Calculated properties

According to transition-state theory on optB88-vdW//r2SCAN+rVV10 (no better than guessing on published processes), the initial uptake of bis(cyclopentadienyl)ruthenium after the inhibitor pyridine (100 Pa; a layer with a one-molecule gap in each cell wherever it stays) on Cu(111) (bare) versus SiOCH, represented by methylated amorphous SiO2 with 2.8 Si–CH3 and 1.4 OH per nm² (precursor gas at 10 Pa) (remark: r2SCAN+rVV10 missed its lab check on sticking probabilities; first steps on ideal surfaces, not a film's selectivity; one patch of a glass that a learned potential made; the slab may have a lower form; this approach missed its lab check on selectivity; uptake on Cu(111) is rough; uptake on SiOCH may be too low) has a log10 of the ratio of the uptake rate on Cu(111) to that on SiOCH at 150 °C of 11.2, a log10 of the ratio of the uptake rate on Cu(111) to that on SiOCH at 250 °C of 8.3 and a log10 of the ratio of the uptake rate on Cu(111) to that on SiOCH at 350 °C of 6.5.